Calculated properties

NiGeS (No. 29) by r²SCAN -> formation energy -0.41 eV per atom
ScZrC2 (R-3m) by r²SCAN -> formation energy -0.66 eV per atom
BiAgO₂ (No. 166) by r²SCAN -> formation energy -0.76 eV per atom
SrNbO3 (Im-3) by r²SCAN -> formation energy -3.09 eV per atom